DFT (PBEsol) gives tetragonal Al₂SSi (space group I-42d) a static dielectric constant of 13.5.
DFT (PBEsol) predicts that rhombohedral Na₄AgCl₅ (sodium silver chloride) (space group R-3m) has a static dielectric constant of 6.9.
DFT (PBEsol) gives monoclinic GeMgO₆SiZn (space group Cm) a static dielectric constant of 20.0.
DFT (PBEsol) predicts that monoclinic AlGaInN₄Sc (space group Pm) has a static dielectric constant of 11.4.
DFT (PBEsol) gives orthorhombic Br₄CsF₄Rb₃ (space group Amm2) a static dielectric constant of 9.3.
DFT (PBEsol) gives monoclinic YSc₂InN₄ (yttrium scandium indium nitride) (space group C2/m) (remark: doubtful) a static dielectric constant of 49.0.
r2SCAN+D3(BJ)-ATM predicts that B1 strontium monosulfide has a static dielectric constant of 10.2. Experimentally, it has a static permittivity of 9.4.
DFT (PBEsol) predicts that orthorhombic Br₂Cl₂F₂K₂Si (space group Fmmm) has a static dielectric constant of 7.4.
DFT (PBEsol) predicts that monoclinic CaCs₂SSe₃Zn₂ (space group Cm) has a static dielectric constant of 10.5.
DFT (PBEsol) predicts that monoclinic scandium orthotantalate (space group P2₁) has a static dielectric constant of 22.1.
DFT (PBEsol) gives Al6As5P (space group Cm) a static dielectric constant of 11.4.
DFT (PBEsol) gives monoclinic yttrium orthoniobate (space group P2/c) a static dielectric constant of 17.1.
DFT (PBEsol) predicts that GeSiO4 (space group I41md) has a static dielectric constant of 12.7.
DFT (PBEsol) predicts that HgZn2CdS4 (space group Pm) (remark: doubtful) has a static dielectric constant of 12.0.
SG4 gives orthorhombic AlIn₃O₄ (aluminum indium oxide) (space group Amm2) (remark: doubtful) a static dielectric constant of 10.5.
r2SCAN+D3(BJ)-ATM predicts that ScAl3As4S16 (space group I-4) has a static dielectric constant of 7.9.
r2SCAN meta-GGA predicts that monoclinic Ca₃Ge₂O₈Pb (space group C2) has a static dielectric constant of 15.3.
r2SCAN+D3(BJ) gives Na2YScSe4 (space group P2/m) a static dielectric constant of 14.1.
DFT (PBEsol) gives B12SbP (space group R3m) a static dielectric constant of 8.5.
DFT (PBEsol) gives monoclinic Ge₂P₃SbZn₂ (space group C2) (remark: doubtful) a static dielectric constant of 16.6.
DFT (PBEsol) predicts that triclinic Ge₅O₂₄SiZn₁₂ (space group P1) has a static dielectric constant of 8.4.
DFT (PBEsol) gives Lu8O8H3F5 (space group R3m) a static dielectric constant of 14.1.
DFT (PBEsol) predicts that rhombohedral C₃N₆Sc₂ (space group R32) has a static dielectric constant of 11.6.
DFT (PBEsol) predicts that HgB2SnO6 (space group R-3) has a static dielectric constant of 11.6.